At the DFT-r2SCAN level, the (170) surface of CaRhSn2 [Cmcm] shows a surface formation energy of 0.8 J m⁻².

At the r²SCAN+rVV10 level, a (170) slab of YPdSi₂ (yttrium palladium silicide) [Cmcm] shows a surface formation energy of 1.5 J m⁻².